Crystal	Symmetry	System	Functional	Result
Ag<sub>3</sub>Sb	Pmmn	-	LDA (VWN)	density of states within about 0.2 eV of the Fermi energy 0.243 states/eV per atom
Ti<sub>2</sub>Se	P6<sub>3</sub>/mmc	using the Hf<sub>2</sub>Se cell parameters	PBEsol	density of states within about 0.2 eV of the Fermi energy 0.821 states/eV per atom; direction-averaged ω<sub>p</sub> 1.618 eV; unscreened plasma energy in the basal plane 1.884 eV; unscreened plasma frequency along c 0.869 eV; orientationally averaged ρλ figure of merit 31.46 10⁻¹⁶ Ω m²; basal-plane ρλ 23.73 10⁻¹⁶ Ω m²
TiSi (titanium monosilicide)	Cmcm	-	LDA	density of states within about 0.2 eV of the Fermi energy 0.395 states/eV per atom; ⟨v<sub>F</sub>⟩ 3.255 10⁵ m/s
Y<sub>2</sub>IrSi	Amm2	-	HSE06	density of states within about 0.2 eV of the Fermi energy 0.486 states/eV per atom; ⟨v<sub>F</sub>⟩ 3.843 10⁵ m/s
Nb<sub>5</sub>Pd	Cmmm	-1% (010) biaxial strain	LDA	density of states within about 0.2 eV of the Fermi energy 0.890 states/eV per atom
PbO2	C2/m	+3% uniaxial strain along [010], other dimensions held	r²SCAN	density of states within about 0.2 eV of the Fermi energy 0.211 states/eV per atom; strain energy 8.934 meV atom⁻¹; uniaxial stress σ (positive in tension) 6.199 GPa
HfCuAl	P-6m2	-	r²SCAN	density of states within about 0.2 eV of the Fermi energy 0.524 states/eV per atom; direction-averaged ω<sub>p</sub> 4.542 eV; unscreened plasma energy in the basal plane 4.196 eV; unscreened plasma frequency along c 5.163 eV; orientationally averaged ρλ figure of merit 12.75 10⁻¹⁶ Ω m²; basal-plane ρλ 14.75 10⁻¹⁶ Ω m²
LiS<sub>8</sub>	C2/m	-	rVV10	density of states within about 0.2 eV of the Fermi energy 0.281 states/eV per atom